Calculated properties

crystal  symmetry  theory  remark  result
Hf₂CrMn₃  R-3m  r2SCAN meta-GGA  metallic, and in good metals electrons carry most of the heat  bulk over shear modulus 0.95; longitudinal sound speed 4.42 km/s; transverse sound speed 2.93 km/s; mean sound speed 3.21 km/s; Debye temperature 383 K; minimum lattice thermal conductivity 0.92 W/(m K)
MgSb  Pbca  r2SCAN + SOC  -  valence spin splitting 0.00 meV; valence spin splitting coefficient α 0.00 eV Å; conduction spin splitting 0.00 meV; conduction spin splitting coefficient α 0.00 eV Å
Rb2TlHgCl5  Cmcm  r2SCAN+rVV10  -  volume 29.7 Å³/atom
MgCu4As2  P42/mnm  r2SCAN meta-GGA  -  plasma frequency 3.20 eV; rms Fermi velocity 6.02 ×10⁵ m/s; resistivity times mean free path 30.3 ×10⁻¹⁶ Ω m²; lowest plasma frequency 2.56 eV; highest plasma frequency 4.20 eV; resistivity times mean free path along best axis 17.8 ×10⁻¹⁶ Ω m²
Ba₂F₅  Ibam  r2SCAN meta-GGA  -  mean Bader charge (Ba) 1.73 e; mean Bader charge (F) -0.69 e
La₃PtAg₂  Cmmm  r2SCAN meta-GGA  -  resistivity times mean free path along worst axis 21.5 ×10⁻¹⁶ Ω m²
GaAsO4·H2O  C2/c  r2SCAN meta-GGA  -  distance to the next valence band 0.19 eV
Sr4Au3Sn  Pmm2  r2SCAN meta-GGA  -  nearest neighbours (Au–Au) 2.96 Å; nearest neighbours (Au–Sn) 3.02 Å; nearest neighbours (Sr–Au) 3.28 Å; nearest neighbours (Sr–Sn) 3.33 Å
Cu₅Au₅In₂  C2/m  r2SCAN meta-GGA  -  reflectance (450 nm) 55 %; reflectance (550 nm) 60 %; reflectance (633 nm) 73 %; reflectance (650 nm) 76 %
half-Heusler ErPtSb  -  r2SCAN meta-GGA  -  shear modulus 55.9 GPa; Young's modulus 144 GPa; Poisson ratio 0.29; density 11.5 g/cm³; hydrostatic bulk modulus 113 GPa; universal anisotropy index 0.01
InGa₄Bi  F-43m  r2SCAN meta-GGA  -  volume 21.9 Å³/atom
CeNiZn  P-62m  r2SCAN meta-GGA  -  field gradient Vzz (Zn) 1.36 ×10²¹ V/m²; field gradient's asymmetry (Zn) 0.40; quadrupole coupling size (Zn) 4.01 MHz; highest NQR line (Zn) 1.17 MHz